DFT results

Within r²SCAN, LuYO$_4$ in C2/m is found to have a static dielectric constant of 11.0.
Within r²SCAN, GaAl$_3$C$_2$O$_2$ in Fmm2 (-0.8% uniaxial strain along [010]) is found to have a static dielectric constant of 11.9.